Hg2SSe [P-4m2] (+0.5% uniaxial strain along [001]) was studied in DFT (PBEsol), where its lowest zone-center optical phonon frequency (negative if imaginary) equals 18.78 cm^-1.
InGaAl2Sb4 [P-4m2] was studied in DFT (PBE), where its calculated band gap equals 0.28 eV.